Computed values

[GGA-PBEsol] Sr3Ru2S7 (C2/m, No. 12): ⟨d⟩ from the Ru site to its 5 NNs = 2.301 angstrom